| Formula | Space group | Functional | Mean distance from Si to its 2 nearest neighbours [Å] | Mean distance from Ge to its 2 nearest neighbours [Å] |
|---|---|---|---|---|
| Ge1 Ni2 Si3 Y4 | #8 | PBEsol | 2.404 | 2.402 |
| Ge3 Ni2 Si1 Y4 | #8 | PBEsol | 2.461 | 2.429 |